{"formula": "SiO2 on the polar faces of Al0.25Ga0.75N", "case": "Al atom (bonded to 1 O at 1.80 Å and 3 N at 1.85 to 1.88 Å; bonded to the added O; 1.5 Å into the Al0.25Ga0.75N from the interface at the N face (000-1) of Al0.25Ga0.75N) at an N dangling bond (backed by two Ga and one Al) with O in place of the N (charge 0; 1.1 Å into the Al0.25Ga0.75N from the interface at the N face (000-1) of Al0.25Ga0.75N) in a stack", "xc": "r2SCAN ΔSCF on HSE06 geometries", "remark": "atoms' shifts narrowly missed their lab check; one small model of the interface; the frozen core made Al's shifts 12% off in test molecules", "Al 2p XPS chemical shift relative to the average binding energy inside defect-free Al0.25Ga0.75N [eV]": 0.15}
{"formula": "indium(III) phosphide (InP)", "sg": "F-43m", "case": "In-site C in the core of the 90° In-core Shockley partial, Burgers vector 1/6⟨112⟩, line along ⟨110⟩, glide plane (111), core structure: glide set, with the double-period reconstruction, one defect per 16.7 Å of line", "xc": "dielectric-dependent r2SCAN hybrid on r2SCAN geometries", "remark": "the same calculation in r2SCAN missed its lab check in Si; the core shifts or is rebuilt, so it depends on the defects' spacing; includes the potential of a charged line, which depends on the cell", "E_b to the dislocation, attraction positive, E_F − E_VBM = 64% of E_g, q = +2 at the core and +1 in the bulk [eV]": 1.52}
{"formula": "bare tetragonal SrTiO3(001), SrO-ended", "case": "ordered monolayer of the phosphonic acid C8H19O3P (R-PO(OH)2 → RPO3H* + H*, R = octyl, H* on a surface anion), 2.2 molecules per nm², 2 per cell", "xc": "BEEF-vdW on rev-vdW-DF2 geometries", "remark": "this kind of calculation missed its lab check; such changes were mostly too negative; protons moved, so the layer isn't quite the equation's product; includes a rearrangement of the surface", "surface-dipole contribution to the work function change on coating (vacuum-level step, no band bending) [eV]": 2.17}
{"formula": "aqueous cleavage of the Si-As bond of SiH2(OH)-AsH2 (a cluster model of arsenic-doped silicon) by water (helped by NH3)", "case": "3 further explicit waters, etchant at 1 mol/L, associative path", "xc": "PBE0-D3(BJ)/SMD//B3LYP-D4", "remark": "this method missed its lab check", "ΔG(separated reactants → reactant complex) at 25 °C [kJ/mol]": 9.0, "ΔG‡(TS1) vs. separated reactants (Si–O formation + H transfer, 25 °C) [kJ/mol]": 48.4, "Gibbs free energy of the first intermediate (adduct) relative to the separated reactants at 25 °C [kJ/mol]": 32.5, "Gibbs energy at 25 °C of the second transition state, where the silicon–arsenic bond breaks, referenced to infinitely separated reactants [kJ/mol]": 35.8, "free energy of intermediate 2, with the bond cleaved and a new group on the centre, relative to the isolated reactants at 25 °C [kJ/mol]": 3.9, "ΔG‡ for H transfer via TS3 measured from the separated reactants at 25 °C [kJ/mol]": 14.3}
{"formula": "NH3* → NH2* + H* on Cp-precovered Ir(211) (1.6 Cp/nm²)", "case": "1.82 nm² cell", "xc": "RPBE//rev-vdW-DF2", "remark": "the clean surface's cell may differ in width", "ΔΔE_TS (covered − clean, each vs. gas phase) [eV]": 0.33}
{"formula": "O loss from MoO2* to give MoO* and O* on the Si-terminated (110) facet of Mo3Si already carrying 14.8 Si adatoms per nm²", "case": "1.35 nm² cell", "xc": "rev-vdW-DF2", "remark": "this method missed its lab check on clean surfaces' barriers; the layer has a lower arrangement that the search missed; the saddle has no imaginary mode on a rigid slab; the surface itself rearranges; a lower path, on which other bonds change too, may exist; the barrier may be too low, as DFT didn't follow the whole path", "ΔΔE_TS (covered − clean, each vs. gas phase) [eV]": -0.17}
{"formula": "hexagonal gallium(III) nitride", "case": "Cd–Sc complex (Cd_Ga–Sc_Ga), charge 0, spin 1/2, about Cs symmetry, nucleus: Sc with 4 N at 2.04 to 2.07 Å, part of the defect, 5.2 Å from the atom with the most spin", "xc": "PBEsol on HSE06 geometries", "remark": "not checked against measurements", "scandium-45 quadrupole coupling constant (QCC) [MHz]": -8.71}
{"formula": "otherwise clean GaP(110)", "case": "reaction Ga(C2H5)2* → GaC2H5* + H* + C2H4(g) (β-hydride elimination; the group's β H atom goes to a surface Ga atom that is three or more bonds from its site) at two bonded surface atoms (Ga-H and P-Ga(C2H5)2), 1.25 nm² cell", "xc": "r2SCAN+rVV10", "remark": "its k-points omit Γ, so the gap may be too wide", "lowest unoccupied energy level of the product slab with respect to vacuum, without any gaseous by-product [eV]": -3.36}